We ran PET-OMat-S (machine-learned potential) on Zn3Sr2O5 (Immm, #71) (4 GPa) and found that its V/N is 13.0 Å3/atom.
When Al2CuCo (Cmme, #67) (-1.5% isotropic strain within the (001) plane) is calculated with PBE, the first-shell Co bond distance (max.) is 3.056 Å.